First-principles data

[r2SCAN (VASP, relaxed, k points: 3)] Ga-for-Si substitution in layer 2 of wide a-Ti0.50Si0.50/Si interface sample 3 (site 6, NN: 2 Ti + 4 Si): segregation energy from the bulk = -1.07 eV, shift of the electron barrier = 0.061 eV, volume added by the dopant = 5.00 Å³
[HSE06+SOC] Al for Ge in the film (site 13, with 8 Ti and 1 Si as neighbours) at a contact of amorphous Ti0.50(Si,Ge)0.50 on Si0.5Ge0.5, sample 3: segregation energy from the bulk = -0.17 eV, shift of the electron barrier = -0.02 eV